At the ωB97M-V//ωB97X-D3(BJ) level, the gas-phase dissociation AsH2Ph → AsHPh + H (remark: not checked against measurements) shows a bond dissociation energy D_0 of 2.94 eV. According to B2GP-PLYP-D3(BJ)//ωB97X-D3(BJ), the gas-phase dissociation Zr(vinyl)4 → Zr(vinyl)3 + C2H3 (remark: not checked against measurements) has a bond dissociation energy D_0 of 3.33 eV.